Computed values

Ga2Al3As3Sb2 in P1, #1, neutral antisite aluminum on the antimony sublattice (next to 3 Al and 1 Ga), supercell of 30 atoms by PBE+D3 => calculated gap between filled and empty levels 0.000 eV
TiReGe in P31m, #157, neutral vacancy on the germanium sublattice (6-fold site), supercell size: 27 atoms, reference: pure elements by GGA-PBEsol (remark: doubtful: it includes the strain energy of another functional's geometry) => defect formation energy 3.3 eV